First-principles data

formula & case & theory & remark & result \\
\hline
chlorine-passivated germanium (110) surface & reaction Si2H6(g) + Cl* → SiH3* + SiH3Cl(g) (exchange with a surface group; the two bonds swap partners) at a surface Ge atom, 1.36 nm² surface cell & r2SCAN+rVV10 & not checked against measurements; includes the strain of a crowded layer & E_ads before reaction (negative = bound) -0.29 eV; energy of the separated products relative to the separated reactants -0.84 eV \\
α-cristobalite SiO₂(101) surface with 4.9 single silanol groups/nm² & reaction Zn-O-H* + Sn(NMe2)4 → Zn-O-Sn(NMe2)3* + HNMe2 (next cycle's ligand exchange; following O-H* + ZnMe2 → O-ZnMe* + CH4 and then O-ZnMe* + H2O → O-Zn(OH)* + CH4; the grafted Zn is bonded to one O and one OH of the surface), 1.63 nm² supercell & rev-vdW-DF2//r2SCAN+rVV10 & not checked against measurements & adsorption energy E_ads of the reactant (negative = exothermic) -1.72 eV; reaction energy with reactants and products at infinite separation -1.04 eV; overall reaction energy at the most favourable site found (isolated reactants → isolated products) -1.10 eV; energy of the adsorbed products relative to the separated reactants, prior to desorption -1.81 eV; E_des of the gas-phase product 0.77 eV \\
Si(100)-2×1 saturated with coadsorbed NH₂ and H (one pair per dimer, all NH₂ on one side of the row) & reaction N-H* + Ti(NMe2)4 → N-Ti(NMe2)3* + HNMe2 (first ligand exchange), 1.18 nm² supercell & HSE06-D3(BJ)//r2SCAN+rVV10 & not checked against measurements & adsorption energy E_ads of the reactant (negative = exothermic) -0.75 eV; reaction energy with reactants and products at infinite separation -0.67 eV; energy of the adsorbed products relative to the separated reactants, prior to desorption -0.66 eV; E_des of the gas-phase product -0.01 eV \\
β-Si3N4(0001) with 6.0 NH2 and 6.0 NH per nm² & etch step (*N)SiF3 + HF(g) → *NH + SiF4(g) (HF breaking the last Si-N back bond; once the site has reacted with 2 HF; the site also has a dative bond), 1.50 nm² cell & RPBE//r2SCAN+rVV10 & not checked against measurements; other bonds change too; the reference surface relaxed to a lower form & E_ads before reaction (negative = bound) -0.57 eV; ΔE (separated reactants → separated products) -1.25 eV \\